First-principles data

splitting of Al(CH3)2BrCl* into Al(CH3)BrCl* + CH3* on the mixed aluminum/scandium-terminated Al3Sc(111) surface
functional: rev-vdW-DF2
remark: this method puts whole depositions too far uphill
reaction energy at infinite separation of the adsorbed species: -0.36 eV

the transition state for diffusion of H into the Al/Rh-terminated RhAl(110) surface, the most weakly bound atom of an adsorbed layer of 10.6 H atoms/nm² (8 per cell), with the others left on the surface, between its most stable site up to 2.15 Å deep and that 2.15 to 4.3 Å deep
functional: rev-vdW-DF2
signed vertical distance of H above the clean slab's top atoms: -2.23 angstrom
H–Rh NN distance: 1.67 angstrom
H–Al NN distance: 1.78 angstrom
distance from H to its nearest H neighbor in the adlayer: 3.46 angstrom
Bader charge on H: -0.48 e

gas-phase dissociative ionization e⁻ + SiH2(OMe)2 → SiH(OMe)2⁺ + H + 2 e⁻
functional: ωB97M-V//ωB97X-D3(BJ)
remark: not checked against measurements
thermodynamic threshold (T = 0 K): 10.29 eV

quartz (SiO2) (P3_221), N in an interstitial position
functional: r²SCAN with HSE06 band edges
remark: a lower state may be missing; an unsure finite-size correction; the host's gap may be too narrow
(-3/-1) charge transition level above the VBM: 6.34 eV
(-3/-1) charge transition level below the CBM: 1.46 eV